Calculated properties

amorphous ScHfLaOx (Sc:Hf:La = 38:33:29) | r2SCAN with HSE06's shift (remark: a learned potential made the glass) | computed Tauc optical gap: 5.31 eV | refractive index n at λ = 633 nm: 2.087
amorphous HfLaSiTaOx (Hf:La:Si:Ta = 38:27:22:13) | r2SCAN with HSE06's shift (remark: a learned potential made the glass) | computed Tauc optical gap: 5.34 eV | refractive index n at λ = 633 nm: 1.952
amorphous Sb23Ge14Se63 | r2SCAN with HSE06's shift (remark: a learned potential made the glass; this method failed a lab check: Tauc gap, between like materials) | computed Tauc optical gap: 1.64 eV
amorphous TaZnTiOx (Ta:Zn:Ti = 58:31:11) | r2SCAN with HSE06's shift (remark: a learned potential made the glass) | computed Tauc optical gap: 4.55 eV | refractive index n at λ = 633 nm: 2.131